Task: estimate the RPBE result for P at the Σ7 (321)[-111] symmetric tilt grain boundary in fcc Ir (one solute atom per 0.83 nm²) (remark: the same calculation in r2SCAN missed its lab check).
Answer: solute segregation energy to the lowest-energy site from a substitutional site in bulk Ir (negative if bound) -1.82 eV